DFT results

hexagonal W₂In₃Se₇ (P6̄)
functional: hybrid DFT (HSE06)
calculated electronic band gap: 1.64 eV

AcNi2Sb2 (P4/nmm), (112) surface, no spin
functional: DFT (r2SCAN)
WF: 3.81 eV

triclinic Ti₇Hf₃GdAsO₂₄ (P1)
functional: DFT (r2SCAN)
formation energy from the elements: -3.29 eV per atom

Nb2Se (P4/nmm)
functional: DFT (r2SCAN)
formation energy from the elements: -0.62 eV per atom

orthorhombic MoW₂Se₃S₃ (Cmc2₁), neutral V_W, W-rich
functional: r2SCAN+rVV10
defect formation energy: 6.12 eV

KCuIr2O6 (P-31m)
functional: DFT (r2SCAN)
formation energy from the elements: -0.96 eV per atom

rhombohedral Ag₃LuSb₂S₆ (R3)
functional: r2SCAN+rVV10
energy relative to the most stable decomposition products: 71 meV/atom

Cu2WO4 (I41/amd), (110) surface, on: cation
functional: r2SCAN+U+rVV10
E_ads(CO) on a metal or metalloid ion: -1.06 eV

tetragonal Ba₃O₄ (I4/mmm)
functional: hybrid DFT (HSE06)
calculated smallest direct gap: 3.04 eV
calculated band gap with SOC: 2.68 eV

rocksalt scandium monosulfide (Fm3̄m)
functional: DFT (r2SCAN)
bulk modulus: 107 GPa

Ti3Re2In2 (I4/mmm)
functional: DFT (r2SCAN)
formation energy from the elements: -0.29 eV per atom

orthorhombic Zn₃CdMgO₅ (Pna2₁), (110) surface plane
functional: DFT (r2SCAN)
surface energy: 1.12 J m⁻²